Simulation summary

bare Mo(110) versus amorphous HfO2 with 6.7 OH per nm², initial uptake of MoCl5 after the inhibitor pyridine (100 Pa; a full layer wherever it stays), precursor at 10 Pa
functional: transition-state theory on optB88-vdW//r²SCAN+rVV10 (no better than guessing on published processes)
remark: r2SCAN+rVV10 missed its lab check on sticking probabilities; first steps on ideal surfaces, not a film's selectivity; one patch of a glass that a learned potential made; the limits are for a further step that takes 1 s or no time; this approach missed its lab check on selectivity; uptake on HfO2 may be too high; uptake on Mo(110) may be too high
lower estimate of log10 of the relative uptake rate, Mo(110) vs. HfO₂, at T = 400 °C: -6.7
lower estimate of log10 of the relative uptake rate, Mo(110) vs. HfO₂, at T = 550 °C: -8.7
log10(uptake rate on Mo(110) / uptake rate on HfO₂) at 400 °C, upper limit: 0.0
log10(uptake rate on Mo(110) / uptake rate on HfO₂) at 550 °C, upper limit: 0.0